Computed values

CsKZnSiTe4 (I222, no. 23)
functional: DFT-PBEsol
conduction-band effective mass: 0.35 mₑ

Y3RhGa3Si2 (P-62m, no. 189)
functional: DFT-HSE06
E_form: -0.9 eV per atom